Calculated properties

Compound & Symmetry & System & Method & Remark & Result \\
\hline
InGaZnO$_4$ in the amorphous state & - & O atom (neighbours In at 2.05 Å (which has 5 O), In at 2.10 Å (5 O), In at 2.15 Å (5 O)), quenched, defect-free, sample ID 4, 1 eV broadening applied, energy calibrant: measured ZnO peak & r²SCAN with a full core hole & not checked against measurements; a learned potential made the glass & oxygen K-edge photoabsorption cross section at peak 1 of 5 1.09 Mb; maximum cross-section σ$_{max}$ of O K-edge absorption peak 2 of 5 0.74 Mb; maximum cross-section of the 3rd of 5 peaks in the O K-edge absorption spectrum 0.64 Mb; O K-edge absorption cross section at the 4th of 5 peaks 0.56 Mb; O K-edge absorption cross section at the 5th of 5 peaks 0.45 Mb \\
α-cristobalite SiO$_2$(101) with 4.9 Si-CH$_3$ per nm² & - & etch step (*O)3Si(CH3) + HF(g) → (*O)2SiF(CH3) + *OH (HF breaking the Si-O back bond), 1.63 nm² slab model & r²SCAN+rVV10 & the saddle covers only a later part of the step & Δμ$_z$ per cell (TS − initial surface, z pointing out of the surface) -0.12 e Å \\
corundum (aluminum(III) oxide) & - & Ni interstitial defect, charge +1, spin 1/2, about Ci symmetry, nucleus: Ni with 6 O at 2.01 to 2.13 Å and 2 Al at 2.18 Å, part of the defect and with the most spin & r²SCAN on HSE06 geometries & transition-metal guests' couplings missed their lab check; the orbital term is left out, and may be large & ⁶¹Ni anisotropic hyperfine interaction constant b (A$_∥$ = a + 2b) 88.1 MHz \\
formation of Cu(NH$_2$)$_2$I from CuI and N$_2$H$_4$ by gas-phase oxidative addition & - & - & transition-state theory with Eckart tunneling on ωB97M-V//ωB97X-D3(BJ) & this method missed its lab check on rates; spin-contaminated; part of the path wasn't followed, so the barrier may be higher; may be far slower at low pressure; the pair may be trapped as a complex & log10 of the bimolecular rate constant in cm³/(molecule·s) at 100 °C (high-pressure limit) -18.7; log10 of the bimolecular rate constant in cm³/(molecule·s) at 200 °C (high-pressure limit) -17.6; log10 of the bimolecular rate constant in cm³/(molecule·s) at 300 °C (high-pressure limit) -16.8; log10 of the bimolecular rate constant in cm³/(molecule·s) at 400 °C (high-pressure limit) -16.3 \\
bare MgO(100) & - & C atom (bonded to 3 H and C; one of 4 alike) of intact adsorbed Si(OEt)4, coverage 0.71 per nm² & r²SCAN+rVV10 & - & C-H bond distance 1.09 angstrom; carbon–carbon bond length 1.51 angstrom; height relative to the topmost heavy atom of the surface before adsorption 3.4 angstrom \\
ordered Hf$_{0.5}$Zr$_{0.5}$O$_2$ & Pc, monoclinic & pair made of a La-for-Hf substitution and an O-site vacancy, polar orthorhombic phase, Hf and Zr in alternate (001) planes, charge +2, spin 1/2, on the O site with 2 Hf and 1 Zr at a mean 2.11 Å, about C1 symmetry, nucleus: La with 8 O at 2.28 to 3.24 Å, part of the defect, 4.7 Å from the atom with the most spin & r²SCAN on HSE06 geometries & the defect's images may have set the spin's place & N↑ − N↓ in the atom's Voronoi cell 0.012 electrons \\
the aqueous cleavage of the Ga-As bond of Ga(OH)2(H2O)-AsH2 (a cluster model of GaAs) by water & - & 3 further explicit waters, in pure water, hydrolysis & DLPNO-CCSD(T)/CBS//B3LYP-D4 plus ωB97M-V/SMD solvation & this method missed its lab check; in ωB97M-V/SMD it lies below a neighboring minimum, so is no barrier from that side; includes the metal's uptake of water; the metal may hold too few waters & ΔG$_{TS2}$ relative to the free reactants (Ga-As breaking, T = 25 °C) 35.3 kJ/mol \\
rutile titanium(IV) oxide & - & Os-for-Ti substitution, spin state with total moment 1 μB for defect charge -1 and 0 μB for defect charge -2 & HSE06 & the spin is unsure; depends on the cell's size; such values missed their lab check & Franck–Condon relaxation energy in charge state -1 after a vertical transition from charge state -2 0.50 eV; Huang–Rhys factor in charge state -1, starting from the geometry of charge state -2 19; effective mode energy in charge state -1, one-dimensional -1/-2 configuration coordinate 15 meV; Franck–Condon relaxation energy in charge state -2 after a vertical transition from charge state -1 0.47 eV; Huang–Rhys factor in charge state -2, starting from the geometry of charge state -1 16; effective mode energy in charge state -2, one-dimensional -1/-2 configuration coordinate 16 meV \\
AlN (aluminium nitride) & - & pair made of a Ga-for-Al substitution and a H interstitial defect, charge 0, spin 1/2, about Cs symmetry, nucleus: N with 4 Al at 1.88 to 1.93 Å and 1 H at 2.11 Å, 2.11 Å from the atom with the most spin & r²SCAN on HSE06 geometries & this charge is never the stable one; in a test radical the isotropic part was over 25% off the all-electron value & ¹⁴N isotropic hyperfine coupling constant 14.5 MHz; dipolar hyperfine coupling T of ¹⁴N (A∥ = A$_{iso}$ + 2T) 3.74 MHz \\
CH2OH adsorbed on Ru(0001) precovered with 2.0 CH2CHCHCH2 per nm² & - & 1.02 nm² cell & optB88-vdW//rev-vdW-DF2 & the same calculation in rev-vdW-DF2 missed its lab check on clean surfaces & E$_{form}$ (ref. CH$_4$(g), H$_2$O(g), H$_2$(g)) 0.93 eV; weakening of adsorption relative to the clean surface (positive if weaker) 0.11 eV \\
Ni substituting for Co at the Σ5 (310)[001] symmetric tilt grain boundary of fluorite CoSi$_2$ & - & areal solute density 1.12 atoms/nm² & PBEsol + Landauer transport & the same calculation in r2SCAN missed its lab check on pure metals' clean boundaries; a lower structure may exist; may not be converged & solute-induced increase in specific grain boundary resistance 0.060 fΩ m²; RA product 2.29 fΩ m²; average probability of electron reflection 64.9 %; areal Landauer conductance 0.2835 ×10¹⁵ S/m² \\
HfO$_2$/SiO$_2$ gate stack on Si(001) & - & Si atom (bonded to 1 H at 1.49 Å, 2 O at 1.63 Å and 1 Si at 2.44 Å; bonded to the added H; 0.5 Å into the amorphous SiO2 from the Si/SiO2 interface at the channel's upper face) at interstitial H (charge 0; spin moment 1 μB; 1.4 Å into the amorphous SiO2 from the Si/SiO2 interface at the channel's upper face) in a stack & HSE06 & one small model of the interface & Si IAO charge (ground state) 1.15 e \\
NbAl$_3$ (niobium trialuminide) & I4/mmm, tetragonal & Mn diffusion by exchange with a vacancy, replacing aluminum, with an aluminum-site vacancy as its partner & PBEsol on r²SCAN geometries & the same calculation in r2SCAN missed its lab check & Q at fixed vacancy concentration 1.30 eV \\
gas-phase dissociative electron attachment e⁻ + MoCl(NCMe)2 → MoCl(NCMe)⁻ (rearranged) + MeCN & - & NCMe: acetonitrile & PBE0-D3(BJ)//ωB97X-D3(BJ) & not checked against measurements & 0 K thermochemical threshold energy 0.45 eV \\
m-ZrO$_2$ (-111) slab in vacuum (P21/c, 6 cation layers) & - & with 2 H2O taken up on each face, doped with 2 N for O and 1 O vacancy per 44 Å² cell, dopants in the second cation layer & one-shot HSE06 on r²SCAN+rVV10 orbitals and geometries & not checked against measurements & nitrogen doping energy ΔE for film + NH$_3$ → doped film + H$_2$O 2.941 eV per N \\
the reaction Al(CH3)3* → Al(CH3)2* + CH3* on Al-terminated RuAl(100) precovered with 1.9 chd per nm² & - & 1.61 nm² cell, chd: 1,3-cyclohexadiene & harmonic transition-state theory on r²SCAN+rVV10//rev-vdW-DF2 & the same calculation in rev-vdW-DF2 missed its lab check on clean surfaces' barriers; the program warned about an electronic state & log10 of the reverse reaction rate per site in s⁻¹ at unit coverages and 300 °C 6.3 \\